Within r2SCAN, Fe3Ni6Zn (space group #11) is found to have a net moment of 1.24 μB per atom. Within r2SCAN+rVV10, Ca3SnTe4 (space group #123) is found to have a net moment of 0.00 μB per atom. Within r2SCAN+rVV10, BaScPd2 (space group Pmmn) is found to have a net moment of 0.00 μB per atom. Within r2SCAN+rVV10, MgB4 (space group #62) is found to have a net moment of 0.00 μB per atom. SrV4S8 (space group #160) was studied in r2SCAN, where its net moment equals 0.46 μB per atom. Within HSE06, NaMnF4 (space group P21/c) (remark: the magnetic order is undecided) is found to have a net moment of 0.67 μB per atom. Within r2SCAN, YPd5Al2 (space group #139) is found to have a net moment of 0.00 μB per atom. SrCaPb (space group Pnma) was studied in HSE06, where its net moment equals 0.00 μB per atom. BaGa2O4 (space group P21/m) was studied in r2SCAN, where its net moment equals 0.00 μB per atom. Within HSE06, ZnAlON (space group Pca21) is found to have a net moment of 0.00 μB per atom. KGd2CuSe4 (space group #63) was studied in r2SCAN, where its net moment equals 0.00 μB per atom. Within r2SCAN, Y6As5S (space group #12) is found to have a net moment of 0.00 μB per atom. Ho3ScO6 (space group R-3) was studied in HSE06 (remark: 4f moments left out), where its net moment equals 0.00 μB per atom. Within r2SCAN+rVV10, La2Sb (space group #139) (remark: the magnetic order is undecided) is found to have a net moment of 0.27 μB per atom. SrAg4Cd (space group #187) was studied in r2SCAN, where its net moment equals 0.00 μB per atom. Within r2SCAN, Y3U2Ru4 (space group I4/mmm) is found to have a net moment of 0.24 μB per atom. Within r2SCAN, CsCu3S3 (space group Cmcm) is found to have a net moment of 0.00 μB per atom. Al4TiO8 (space group #12) was studied in HSE06, where its net moment equals 0.00 μB per atom. YBiO4 (space group P4/nbm) was studied in r2SCAN, where its net moment equals 0.00 μB per atom. Y3Te2S (space group #164) was studied in vdW-DF-cx, where its net moment equals 0.00 μB per atom. Within HSE06, LiCaBi (space group #62) is found to have a net moment of 0.00 μB per atom. SrMg3Ga2 (space group P6/mmm) was studied in vdW-DF-cx, where its net moment equals 0.00 μB per atom. Within HSE06, LiLaSe2 (space group #166) is found to have a net moment of 0.00 μB per atom. Within rev-vdW-DF2, Al4C2SeS (space group #156) is found to have a net moment of 0.00 μB per atom. SnGe2O6 (space group #15) was studied in r2SCAN, where its net moment equals 0.00 μB per atom. TiSeCl (space group #62) was studied in r2SCAN+D4, where its net moment equals 0.00 μB per atom. Within r2SCAN+rVV10, PbY5Te4 (space group #71) is found to have a net moment of 0.00 μB per atom. Ca2RhAl3 (space group #194) was studied in r2SCAN, where its net moment equals 0.00 μB per atom. Y2TeSe2 (space group #71) was studied in r2SCAN+rVV10, where its net moment equals 0.00 μB per atom. Within r2SCAN, LiCaN (space group Pnma) is found to have a net moment of 0.00 μB per atom. Within r2SCAN, TaRu6Al5 (space group #65) is found to have a net moment of 0.00 μB per atom. Er3GaS6 (space group #36) was studied in r2SCAN+rVV10 (remark: 4f moments left out), where its net moment equals 0.00 μB per atom.